DFT results

Crystal  Space group  System  Theory  Remark  Result
Ru(OH) adsorbed on Ru/Si-terminated CsCl-type RuSi(110)  -  -  optB88-vdW//rev-vdW-DF2  the same calculation in rev-vdW-DF2 missed its lab check  energy of formation from Ru(s), H2O(g) and H2(g) 0.94 eV
β-Si3N4  P63/m  Sb on N's site, in its lowest form at each charge  DFT-HSE06  not checked against measurements  formation energy relative to the unstrained crystal at -1.5% hydrostatic volume strain, charge -2, Fermi energy at the valence band edge 326 meV; formation energy relative to the unstrained crystal at +1.5% hydrostatic volume strain, charge -2, Fermi energy at the valence band edge -351 meV; strain-induced shift in formation energy under -2% in-plane biaxial strain on (001), q = -2, E_F = E_VBM 236 meV; strain-induced shift in formation energy under +2% in-plane biaxial strain on (001), q = -2, E_F = E_VBM -453 meV; ΔE_form (-1% strain, uniaxial stress ∥ [100], q = -2, E_F at VBM, most stable orientation) -76 meV; ΔE_form (+1% strain, uniaxial stress ∥ [100], q = -2, E_F at VBM, most stable orientation) -163 meV
diamond cubic Si  Fd-3m  Mg on Si's site, charge -2, no free-carrier scattering, 1e20 defects/cm³  PBEsol (partly with r²SCAN force constants) + T-matrix and Boltzmann transport  the same calculation in r2SCAN missed its lab check on dopants that give free carriers  LTC at 300 K with the defect modelled solely by its mass difference ΔM 130 W/m·K; κ_L (300 K, defect IFC perturbation only) 69.0 W/m·K
alpha-quartz SiO2  P3221  Pd at the Si position, μ_tot(q = 0) = 2 μB, μ_tot(q = -1) = 1 μB, q = 0 in a metastable atomic configuration  DFT-r2SCAN  a lower state was found; such values missed their lab check  Franck–Condon energy E_FC in final charge state 0, from the ground-state geometry of initial charge state -1 0.90 eV; Huang–Rhys S of the final charge state 0 after a vertical transition at the geometry of charge state -1 37; effective harmonic phonon energy of the q = 0 potential energy curve in the 0/-1 configuration coordinate diagram 16 meV; Franck–Condon energy E_FC in final charge state -1, from the ground-state geometry of initial charge state 0 0.98 eV; Huang–Rhys S of the final charge state -1 after a vertical transition at the geometry of charge state 0 36; effective harmonic phonon energy of the q = -1 potential energy curve in the 0/-1 configuration coordinate diagram 19 meV
4H-SiC  P63mc  N-N pair (N_i–N_i), 4H polytype, charge +1, spin 1/2, about C1 symmetry, nucleus: Si with 4 C at 1.85 to 1.90 Å, 2.78 Å from the atom with the most spin  PBEsol on HSE06 geometries  this charge is never the stable one; the isotropic part lacks core polarization  Fermi-contact hyperfine coupling a for silicon-29 -106 MHz; b(²⁹Si) (A∥ = a + 2b) -12.9 MHz
the gas-phase dissociation AlBrI⁻ → AlBr⁻ + I  -  -  ωB97M-V//ωB97X-D3(BJ)  not checked against measurements  energy of dissociation at 0 K 3.91 eV
dissociation of adsorbed CH3CCH2 into adsorbed CH3CCH and H on the Ni/Si-terminated NiSi(111) surface  -  -  r²SCAN+rVV10//rev-vdW-DF2  the same calculation in rev-vdW-DF2 missed its lab check  intrinsic activation energy of the surface step, from the adsorbed reactant 1.42 eV
interstitial H in amorphous In-Ga-Zn oxide (In:Ga:Zn = 1:4:1)  -  174-atom sample no. 4, Fermi level at the conduction band minimum, against ½H2  HISS  a learned potential made the glass; not checked against measurements  formation energy of the energetically most favourable site, charge +1 -0.71 eV; lowest formation energy over sites at charge -1, considering only hydride configurations at -1 0.31 eV; E_form at the most stable site (OH beside 2 trapped e⁻, q = -1) -0.63 eV